DFT results

PBE gives a neutral vacancy on the Lu sublattice (V_Lu) in rhombohedral YLuSe₂F₂ (#166) (24-site supercell) an average displacement of first-nearest-neighbor atoms away from the defect site of 0.050 Å and a maximum host-atom displacement of 0.068 Å.
r2SCAN predicts that a neutral Ta-on-Al antisite defect (Ta_Al) in orthorhombic aluminum orthotantalate (#60) (48-site supercell) has an average displacement of first-nearest-neighbor atoms away from the defect site of 0.122 Å and a maximum host-atom displacement of 0.260 Å.
PBE predicts that a neutral vacancy on the F sublattice (V_F) in α-quartz beryllium difluoride (#152) (27-site supercell) has an average displacement of first-nearest-neighbor atoms away from the defect site of -0.154 Å and a maximum host-atom displacement of 0.364 Å.
r2SCAN predicts that a neutral vacancy on the N sublattice (V_N) in cubic Ti₃AlN₄ (#215) (32-site supercell) has an average displacement of first-nearest-neighbor atoms away from the defect site of 0.011 Å and a maximum host-atom displacement of 0.121 Å.
PBE gives a neutral Sn-on-Si antisite defect (Sn_Si) in trigonal SnGe₄Si (#156) (54-site supercell) an average displacement of first-nearest-neighbor atoms away from the defect site of 0.178 Å and a maximum host-atom displacement of 0.219 Å.
PBE+D3(BJ) gives a neutral I-on-Br antisite (next to 3 Sn) in Pb2SnBr2I4 (P3m1) (36-atom cell) an average displacement of first-nearest-neighbor atoms away from the defect site of 0.077 Å and a maximum host-atom displacement of 0.120 Å.
PBEsol gives a neutral single vacancy (V_Si) in elemental silicon (54-site supercell) an average displacement of first-nearest-neighbor atoms away from the defect site of -0.174 Å and a maximum host-atom displacement of 0.174 Å.
PBE predicts that a neutral vacancy on the Co sublattice (V_Co) in orthorhombic MgCoO₂ (#31) (32-site supercell) (remark: not the ground state) has an average displacement of first-nearest-neighbor atoms away from the defect site of 0.299 Å and a maximum host-atom displacement of 0.365 Å.
PBEsol gives a neutral vacancy on the Te sublattice (V_Te) in tetragonal cadmium(II) telluride (#119) (+0.75% biaxial strain in the (001) plane, 32-atom supercell) an average displacement of first-nearest-neighbor atoms away from the defect site of -0.108 Å and a maximum host-atom displacement of 0.893 Å.
PBE predicts that a neutral vacancy on the As sublattice (V_As) (site 2 of 3) in monoclinic Al₆PAs₃Sb₂ (#8) (36-site supercell) has an average displacement of first-nearest-neighbor atoms away from the defect site of -0.262 Å and a maximum host-atom displacement of 0.604 Å.
PBEsol gives a neutral vacancy on the Sn sublattice (V_Sn) in trigonal SnSi₃ (#164) (32-site supercell) an average displacement of first-nearest-neighbor atoms away from the defect site of -0.764 Å and a maximum host-atom displacement of 2.528 Å.
PBE predicts that a neutral Ge-on-Pb antisite defect (Ge_Pb) (site 2 of 3) in trigonal Pb₃GeSi₃C₅ (#156) (36-site supercell) has an average displacement of first-nearest-neighbor atoms away from the defect site of -0.224 Å and a maximum host-atom displacement of 0.276 Å.
PBE gives a neutral vacancy on the Si sublattice (V_Si) in tetragonal ditantalum silicide (#140) (24-site supercell) an average displacement of first-nearest-neighbor atoms away from the defect site of -0.065 Å and a maximum host-atom displacement of 0.072 Å.
PBE+D3(BJ) gives a neutral vacancy on the Te sublattice (V_Te) (site 4 of 6) in monoclinic ScSb₃Te₆ (#8) (30-site supercell) an average displacement of first-nearest-neighbor atoms away from the defect site of -0.211 Å and a maximum host-atom displacement of 0.222 Å.
PBE predicts that a neutral Si vacancy in Ge3Si3N8 (R3) (28-atom cell) has an average displacement of first-nearest-neighbor atoms away from the defect site of 0.171 Å and a maximum host-atom displacement of 0.303 Å.
PBEsol gives a neutral Rh-on-P antisite defect (Rh_P) in cubic dirhodium phosphide (#225) (24-site supercell) an average displacement of first-nearest-neighbor atoms away from the defect site of 0.104 Å and a maximum host-atom displacement of 0.104 Å.
PBEsol predicts that a neutral vacancy on the Hf sublattice (V_Hf) in rhombohedral HfSiC₂ (#160) (28-site supercell) has an average displacement of first-nearest-neighbor atoms away from the defect site of -0.036 Å and a maximum host-atom displacement of 0.211 Å.
r2SCAN gives a neutral W-on-Mo antisite defect (W_Mo) in hexagonal W₂MoC₃ (#187) (24-site supercell) an average displacement of first-nearest-neighbor atoms away from the defect site of -0.004 Å and a maximum host-atom displacement of 0.005 Å.
PBE predicts that a neutral vacancy on the Na sublattice (V_Na) (site 3 of 3) in monoclinic Na₅ReO₆ (#12) (36-site supercell) has an average displacement of first-nearest-neighbor atoms away from the defect site of 0.086 Å and a maximum host-atom displacement of 0.108 Å.
PBE predicts that a neutral vacancy on the Sn sublattice (V_Sn) in trigonal SnPt₂Te₆ (#164) (36-site supercell) has an average displacement of first-nearest-neighbor atoms away from the defect site of -0.159 Å and a maximum host-atom displacement of 0.237 Å.
PBE gives a neutral vacancy on the Zn sublattice (V_Zn) (14-fold site) in tetragonal Ta₄Zn₅ (#139) (27-site supercell) an average displacement of first-nearest-neighbor atoms away from the defect site of -0.035 Å and a maximum host-atom displacement of 0.181 Å.
PBE gives a neutral Sc-on-In antisite in YSc2InN4 (I-4m2) (32-atom cell) an average displacement of first-nearest-neighbor atoms away from the defect site of -0.071 Å and a maximum host-atom displacement of 0.076 Å.
PBEsol gives a neutral vacancy on the Al sublattice (V_Al) (site 3 of 4) in triclinic BAlSbAs (#1) (48-site supercell) an average displacement of first-nearest-neighbor atoms away from the defect site of -0.327 Å and a maximum host-atom displacement of 0.515 Å.
r2SCAN gives a neutral vacancy on the N sublattice (V_N) (next to 1 Ge and 2 Si) in tetragonal GeSi₅N₈ (#82) (28-site supercell) an average displacement of first-nearest-neighbor atoms away from the defect site of -0.083 Å and a maximum host-atom displacement of 0.341 Å.
PBE predicts that a neutral As vacancy in In4Sb3As (P-43m) (32-atom cell) has an average displacement of first-nearest-neighbor atoms away from the defect site of -0.114 Å and a maximum host-atom displacement of 0.721 Å.
PBE gives a neutral vacancy on the Sb sublattice (V_Sb) in tetragonal YMgBiSb (#129) (32-site supercell) an average displacement of first-nearest-neighbor atoms away from the defect site of -0.094 Å and a maximum host-atom displacement of 0.286 Å.
PBEsol predicts that a neutral vacancy on the Si sublattice (V_Si) (site 2 of 2) in trigonal diplatinum silicide (#157) (27-site supercell) has an average displacement of first-nearest-neighbor atoms away from the defect site of -0.047 Å and a maximum host-atom displacement of 0.232 Å.
r2SCAN gives a neutral vacancy on the C sublattice (V_C) (site 3 of 4) in trigonal MoSi₃C₄ (#156) (32-site supercell) an average displacement of first-nearest-neighbor atoms away from the defect site of -0.128 Å and a maximum host-atom displacement of 0.451 Å.
PBE predicts that a neutral Ti vacancy (site 1 of 3) in Ti5Nb2N7 (C2/m) (42-atom cell) has an average displacement of first-nearest-neighbor atoms away from the defect site of 0.055 Å and a maximum host-atom displacement of 0.122 Å.
PBEsol gives a neutral Te-on-Se antisite defect (Te_Se) in tetragonal Zn₂SeTe (#115) (32-site supercell) an average displacement of first-nearest-neighbor atoms away from the defect site of 0.136 Å and a maximum host-atom displacement of 0.136 Å.
PBEsol predicts that a neutral Sb vacancy (site 4 of 5) in Al6Sb5As (Pm) (24-atom cell) has an average displacement of first-nearest-neighbor atoms away from the defect site of -0.245 Å and a maximum host-atom displacement of 0.892 Å.
rev-vdW-DF2 gives a neutral vacancy on the Mo sublattice (V_Mo) (next to 6 Te) in hexagonal MoSeTe (#187) (24-site supercell) an average displacement of first-nearest-neighbor atoms away from the defect site of -0.097 Å and a maximum host-atom displacement of 0.102 Å.